DFT results

tetragonal LaScCo4Ni2C2 (I4/mmm) / PET-OMat-S (machine-learned potential) / G_VRH: 44.92 GPa / modulus of elasticity (Hill average): 123.9 GPa / highest zone-center phonon frequency of the computed cell: 580.9 cm-1 / VRH Poisson's ratio: 0.379
triclinic ordered Zn0.25Cd0.75Sb2 (P1) / PET-OMat-S (machine-learned potential) / G_VRH: 14.74 GPa / modulus of elasticity (Hill average): 38.27 GPa / highest zone-center phonon frequency of the computed cell: 173.6 cm-1 / enthalpy of mixing ΔH_mix from the Pna21 end members ZnSb2 and CdSb2: 3.573 meV atom⁻¹ / VRH Poisson's ratio: 0.299 / longitudinal acoustic velocity (polycrystalline average): 3.122 km/s
Y2AlGaO6 (P21/c) / MACE-MPA-0+D3(BJ) (machine-learned potential) / G_VRH: 100.1 GPa / modulus of elasticity (Hill average): 256.0 GPa / highest zone-center phonon frequency of the computed cell: 691.5 cm-1 / enthalpy of mixing ΔH_mix from the Pnma end members YGaO3 and YAlO3: 3.712 meV atom⁻¹ / VRH Poisson's ratio: 0.278 / longitudinal acoustic velocity (polycrystalline average): 7.540 km/s
orthorhombic Zn3Se2Te (Imm2) / Stillinger-Weber (force field) / G_VRH: 33.11 GPa / modulus of elasticity (Hill average): 86.53 GPa / VRH Poisson's ratio: 0.307 / longitudinal acoustic velocity (polycrystalline average): 4.694 km/s / S-wave velocity of the polycrystalline material: 2.479 km/s / θ_D from elastic constants: 283.1 K
orthorhombic CoAg5 (Cmmm) / PET-OMat-S (machine-learned potential) (remark: not the ground state) / G_VRH: 24.82 GPa / modulus of elasticity (Hill average): 68.69 GPa / VRH Poisson's ratio: 0.384 / longitudinal acoustic velocity (polycrystalline average): 3.659 km/s / S-wave velocity of the polycrystalline material: 1.588 km/s / θ_D from elastic constants: 208.4 K
triclinic ordered PbHf0.5Zr0.5O3 (P1) / SevenNet-0 (machine-learned potential) / G_VRH: 53.42 GPa / modulus of elasticity (Hill average): 136.2 GPa / highest zone-center phonon frequency of the computed cell: 748.7 cm-1 / VRH Poisson's ratio: 0.274 / longitudinal acoustic velocity (polycrystalline average): 4.430 km/s / S-wave velocity of the polycrystalline material: 2.470 km/s
monoclinic CsTlTeSe4 (Cm) / PBEsol / G_VRH: 8.64 GPa / modulus of elasticity (Hill average): 22.27 GPa / VRH Poisson's ratio: 0.288 / longitudinal acoustic velocity (polycrystalline average): 2.215 km/s / S-wave velocity of the polycrystalline material: 1.208 km/s
rhombohedral Sc6InYN8 (R3m) / PBEsol / G_VRH: 141.2 GPa / modulus of elasticity (Hill average): 343.4 GPa / C11: 403.2 GPa / C12: 106.2 GPa / C13: 98.73 GPa